Calculated properties

N12 gives a (10$\bar{1}$0) slab of ScInTe$_2$ [R$\bar{3}$m] (10.8 Å thick) a workfunction of 3.42 eV. optB88-vdW predicts that a (110) slab of Sr$_3$Al$_2$Ge$_4$ [C2/m] (11.8 Å thick) (remark: doubtful: the differences between the cells may be largely numerical noise or rounding) has a workfunction of 3.26 eV. HSE06 gives a thin (001)-oriented layer of ZrPdIn$_2$ (thickness ≈ 10 Å, indices referred to the ordered cell, Al substituted for the outermost In) a workfunction of 4.09 eV. PBEsol gives a (001) slab of Pt$_5$NiCu$_6$ [Immm] (11.4 Å thick) a workfunction of 5.35 eV. HSE06 predicts that a (100) slab of W$_6$Ag [C2/m] (9.4 Å thick) has a workfunction of 4.04 eV. PBEsol predicts that the (100) surface of Ti8Zn [I4/mmm] (8.6 Å film) has a workfunction of 3.50 eV. LDA predicts that a (100) slab of Y$_2$Sb [P4/nmm] (6.6 Å thick) has a workfunction of 3.42 eV. r2SCAN gives a (11$\bar{2}$0) slab of Mn$_3$Fe$_5$ [R$\bar{3}$m] (6.1 Å thick) (remark: doubtful) a workfunction of 3.95 eV. PBEsol gives a (11$\bar{2}$0) slab of Ti$_3$VC$_2$P$_2$ [P3m1] (4.7 Å thick) a workfunction of 4.14 eV. PBEsol predicts that a (001) slab of Au$_2$Ag$_3$ [C2/m] (9.1 Å thick) has a workfunction of 4.45 eV. optB88-vdW gives a (110) slab of SrAuAg [Pnma] (4.0 Å thick) (remark: doubtful) a workfunction of 2.67 eV. LDA gives a (110) slab of C54 TiSi$_2$ [Fddd] (6.2 Å thick) a workfunction of 4.99 eV. In the lab, TiSi2 (Fddd) shows a work function of 3.95 eV.